Simulation summary

SrAuO$_{2}$ in C2/m, No. 12 (uniaxial [010] strain of -0.5%) was studied in evGW@r2SCAN, where its calculated lowest direct bandgap equals 3.994 eV.